Computed values

gaseous CrCp(CO)(NO)⁺, doublet, cation of: carbonyl(cyclopentadienyl)(nitrosyl)chromium; PBE0-D3(BJ)//ωB97X-D3(BJ) (remark: a ground state's spin is unsure); ΔE_el(sextet − doublet): 0.46 eV